With HSE, we obtain for a vacancy–hafnium defect pair (Va_O–Hf_Si) in α-quartz silica (space group P3221) (charge -1, spin 1/2, about C1 symmetry, nucleus: O with 2 Si at 1.60 to 1.62 Å, 3.58 Å from the atom with the most spin) (remark: a lower, rearranged state exists) a principal component of A(¹⁷O) with the smallest absolute value of -10.9 MHz, an intermediate-magnitude principal value of the ¹⁷O hyperfine tensor of -11.1 MHz, a ¹⁷O A-tensor eigenvalue of largest magnitude of -14.2 MHz and a core-polarization contribution to the ¹⁷O isotropic hyperfine coupling constant of 0.49 MHz.